Mg4NaRb3F12 (Im-3m), biaxially strained by +1.5% in the (111) plane
functional: GGA-PBE
CBM effective mass: 0.50 mₑ

Zn3MgO4 (P3m1), biaxially strained by -1% in the (11-20) plane
functional: GGA-PBEsol
CBM effective mass: 0.20 mₑ

La2Ti2O7 (Cmc21), +1.2% shear strain between [010] and [100]
functional: r²SCAN
CBM effective mass: 1.55 mₑ

AlYIn2N4 (Pm)
functional: GGA-PBE
CBM effective mass: 0.14 mₑ

Mo2SeS3, 2D sheet, uniaxial ε = -1.2% along the shortest lattice translation
functional: GGA-PBEsol
CBM effective mass: 0.60 mₑ

Cu3K3As2 (R-3m), biaxially strained by -1.5% in the (0001) plane
functional: DFT-LDA
CBM effective mass: 0.25 mₑ

Sb3AsSe3 (R3m)
functional: DFT-LDA
remark: doubtful
CBM effective mass: 0.80 mₑ

ZrHfSeS3O2, 2D sheet, +1% equibiaxial in-plane strain
functional: DFT-LDA
CBM effective mass: 0.77 mₑ

Si5Ge3 (P-43m), at 2 GPa
functional: LAK
CBM effective mass: 0.34 mₑ

LiMgP (P4/nmm)
functional: GGA-PBE
CBM effective mass: 0.43 mₑ

PtHfS2Se2, 2D sheet, +3.2% equibiaxial in-plane strain
functional: GGA-PBEsol
CBM effective mass: 0.40 mₑ

GaAlPAs (Pmm2), -2.4% uniaxial strain along [010], other dimensions held
functional: rSCAN
CBM effective mass: 0.34 mₑ

Cd4Zn2S3Se3 (P3m1)
functional: GGA-PBE
CBM effective mass: 0.09 mₑ

Hf3PbBa2O9 (P4/mmm), at 5 gigapascals
functional: LAK
CBM effective mass: 0.87 mₑ

BaTeF6 (Fdd2), uniaxial strain ∥ [010]: +2%
functional: r²SCAN
remark: doubtful
CBM effective mass: 3.92 mₑ

lithium niobite (NbLiO2)
functional: GGA-PBE
remark: doubtful
CBM effective mass: 1.72 mₑ

Ta2O5 (Pbam), +1.2% shear strain between [100] and [010]
functional: GGA-PBE
CBM effective mass: 0.72 mₑ

ZrBaO3 (I4/mcm)
functional: GGA-PBE
CBM effective mass: 0.50 mₑ

BiCuO2 (Immm), biaxially strained by -0.75% in the (010) plane
functional: LAK
CBM effective mass: 0.42 mₑ

perovskite GaYO3
functional: GGA-PBEsol
CBM effective mass: 0.46 mₑ

PbGeO2 (Cm), in the unit cell of SnGeO2
functional: r²SCAN
CBM effective mass: 0.50 mₑ

WMo3SSe7, sheet, -1% biaxial strain in its plane
functional: GGA-PBE
CBM effective mass: 0.60 mₑ

NiVP2S6 (C2)
functional: r2SCAN+rVV10
remark: doubtful
CBM effective mass: 1.51 mₑ

GeBi2Te4, 2D sheet
functional: GGA-PBE
CBM effective mass: 0.09 mₑ

Al3GaO6 (R3)
functional: GGA-PBEsol
CBM effective mass: 0.37 mₑ

InLiBr2 (P4/mmm)
functional: GGA-PBE
CBM effective mass: 0.33 mₑ

Cu7KO4 (C2/m)
functional: PBE+D4
CBM effective mass: 1.14 mₑ

ZrSnSr2O6 (Amm2), at 8 gigapascals
functional: vdW-DF-C09
CBM effective mass: 0.32 mₑ

AlGaN2 (P3m1), in the unit cell of InAlN2
functional: DFT-LDA
CBM effective mass: 0.17 mₑ

AlScN2 (R-3m), biaxially strained by +1% in the (11-20) plane
functional: vdW-DF-cx
remark: doubtful
CBM effective mass: 0.37 mₑ

Sn2Ni2ZrHf (R3m), uniaxial strain ∥ [0001]: +2%
functional: GGA-PBE
CBM effective mass: 0.51 mₑ

matlockite-type SrFBr (P4/nmm), sheared by +5.4% between the [001] and [110] axes
functional: WC
CBM effective mass: 0.51 mₑ